VSbO4 (I41/amd) by r2SCAN+rVV10 => net moment 0.00 μB per atom
NaBiW<sub>2</sub>O<sub>8</sub> (P-1, #2) by r2SCAN+rVV10 => net moment 0.00 μB per atom
NaNbSiO<sub>5</sub> (Pnma, #62) by r2SCAN meta-GGA => net moment 0.00 μB per atom
Ti<sub>3</sub>Ta<sub>4</sub> (P6/mmm, #191) by r2SCAN meta-GGA => net moment 0.30 μB per atom